With GGA-PBEsol, we obtain for rhombohedral V<sub>3</sub>Cr<sub>3</sub>Ge<sub>2</sub> (#155) (remark: doubtful: it includes the strain energy of another functional's geometry) a ΔH<sub>f</sub> of -0.31 eV atom⁻¹.
With GGA-PBEsol, we obtain for Ni5MgAs (P4/mmm) a ΔH<sub>f</sub> of -0.17 eV atom⁻¹.
Calculations on trigonal ordered Cd<sub>0.25</sub>Mg<sub>0.5</sub>Zn<sub>0.25</sub>S (#156) with AM05 yield a ΔH<sub>f</sub> of -1.00 eV atom⁻¹.
With HSE06, we obtain for rhombohedral Rb<sub>3</sub>SbF<sub>6</sub> (#146) a ΔH<sub>f</sub> of -2.68 eV atom⁻¹.
With PET-MAD-S 1.6 (machine-learned potential), we obtain for PbSnSTe (P4/mmm) a ΔH<sub>f</sub> of -0.41 eV atom⁻¹.
Calculations on rhombohedral Sn<sub>2</sub>Pb<sub>3</sub>Se<sub>3</sub>Te<sub>2</sub> (#166) with r²SCAN yield a ΔH<sub>f</sub> of -0.49 eV atom⁻¹.
Calculations on CScMo (P3m1) with GGA-PBEsol yield a ΔH<sub>f</sub> of -0.27 eV atom⁻¹.
With r²SCAN, we obtain for tetragonal ordered Ta<sub>0.5</sub>Nb<sub>0.5</sub>Co<sub>2</sub>Mo (#115) (remark: doubtful: a missing or small moment may come from starting with too little spin, or none) a ΔH<sub>f</sub> of 0.29 eV atom⁻¹.
With vdW-DF-C09, we obtain for orthorhombic La<sub>2</sub>CuSn<sub>6</sub> (#38) (remark: doubtful: it includes the strain energy of another functional's geometry) a ΔH<sub>f</sub> of -0.52 eV atom⁻¹.
Calculations on LiGe2P3 (Cc) with PBEsol+D3(BJ) (remark: doubtful: it includes the strain energy of another functional's geometry) yield a ΔH<sub>f</sub> of -0.13 eV atom⁻¹.
Calculations on tetragonal FeRhPt (#129) with LDA (remark: doubtful: it includes the strain energy of another functional's geometry) yield a ΔH<sub>f</sub> of -0.06 eV atom⁻¹.
With PET-MAD-S 1.6+D3(BJ) (machine-learned potential), we obtain for In4Ga2Te3Se3 (P3m1) a ΔH<sub>f</sub> of -0.54 eV atom⁻¹.
With RPA@r2SCAN, we obtain for La2PbHfO6 (R3) a ΔH<sub>f</sub> of -3.12 eV atom⁻¹.
Calculations on rhombohedral In<sub>7</sub>P<sub>4</sub>As<sub>3</sub> (#160) (R3m atomic arrangement with 14% mixed pairs) with GGA-PBEsol yield a ΔH<sub>f</sub> of -0.19 eV atom⁻¹.
With PBEsol+D3(BJ), we obtain for triclinic rubrene (C<sub>42</sub>H<sub>28</sub>) (#2) (remark: doubtful: it includes the strain energy of another functional's geometry) a ΔH<sub>f</sub> of 0.05 eV atom⁻¹.
Calculations on Cd3HgS2Se2 (R-3m) with GGA-PBEsol yield a ΔH<sub>f</sub> of -0.39 eV atom⁻¹.